Compound & Case & Functional & Minimum Ni-Cu distance between adsorbate Ni and surface Cu [Å] & Minimum N-Cu distance between adsorbate N and surface Cu [Å] & Largest Ni-N bond length change, adsorbed minus free molecule [Å] & Largest C-N bond length change, adsorbed minus free molecule [Å] & Largest-magnitude change in C-C bond length on adsorption (signed) [Å] \\
\hline
bis(N,N'-diisopropylacetamidinato)nickel adsorbed on bare Cu(111) & coverage 0.67 per nm², intact & r2SCAN+rVV10 & 2.40 & 2.11 & 0.281 & 0.073 & -0.016 \\